First-principles data

## hydroxylated anatase TiO2 (001) facet with 4.7 singly coordinated OH groups per nm², surface Ti atom (bonded to 5 O, and to O of the adsorbate; 1.6 Å below the adsorbate-free surface's top heavy atom) beside intact adsorbed O3, coverage 0.78 per nm²
r2SCAN ΔSCF on r2SCAN+rVV10 geometries results
remark: the real surface's full reconstruction is left out; less sure for a transition metal in a compound
core-level Ti 2p3/2 binding-energy shift (relative to the substrate's own line): -0.03 eV
initial-state part of the Ti 2p3/2 shift (relative to the substrate's own line): -0.22 eV
final-state (screening) part of the Ti 2p3/2 shift (relative to the substrate's own line): 0.19 eV